Simulation summary

PdBi [P6_3/mmc, hexagonal] by r2SCAN+rVV10 (remark: with most of the surface rearranged) -> elongation of the Wulff polyhedron 1.04, equilibrium crystal shape (ECS) flatness 1, area fraction of the dominant facet family in the Wulff shape 56 %, average surface energy of the equilibrium crystal shape 0.905 J m⁻², formation energy at a particle size of 5 nm -0.148 eV per atom, particle sphericity from the Wulff construction 0.95
MgBeSi2P4 [I-4, tetragonal] by r2SCAN+rVV10 -> calculated density 2.37 g/cm3, decomposition energy (negative if stable) 54 meV per atom, energy of cohesion 4.12 eV per atom
inverse trirutile Cr2WO6 [P4_2/mnm, tetragonal] by r2SCAN, with HSE06's ε∞ -> static dielectric constant κ 18.8
Hg2ZnTe3 [Cc, monoclinic] by r2SCAN+rVV10 -> net magnetic moment μ 0.00 μB/atom